Computed values

With HSE06, we obtain for a defect pair of a La dopant on a Hf site and interstitial Cu (La_Hf–Cu_i) in monoclinic HfO2 (space group P21/c) (charge -1, spin 1/2, about C1 symmetry, nucleus: Hf with 7 O at 2.03 to 2.29 Å, 4.31 Å from the atom with the most spin) (remark: this charge is never the stable one) a net spin on the atom (in its Voronoi cell) of 0.019 electrons, a net s spin on the atom (in its PAW sphere) of 0.001 electrons, a net p spin on the atom (in its PAW sphere) of 0.001 electrons and a net d spin on the atom (in its PAW sphere) of 0.018 electrons.
Calculations on a Mo dopant on a Si site (Mo_Si) in 4H-SiC (space group P63mc) (4H polytype, charge +1, spin 1/2, on the quasi-cubic site of Si, about Cs symmetry, nucleus: Mo with 4 C at 1.97 to 2.01 Å, part of the defect and with the most spin) with DD-PBE0 on HSE06 geometries yield a net spin on the atom (in its Voronoi cell) of 0.760 electrons.